Calculated properties

Crystal & Space group & Method & Bulk modulus [GPa] \\
\hline
Ca3Au2Si4 & C2/m & r2SCAN & 74 \\